DFT results

Ge3C (P63mc, #186) / PBE / electronic density of states near the Fermi level (within about 0.2 eV) 0.182 states/eV per atom / Hill-averaged shear modulus GH 50.61 GPa / VRH-averaged elastic modulus E 126.5 GPa / C11 141.0 GPa / C12 57.97 GPa / C13 39.07 GPa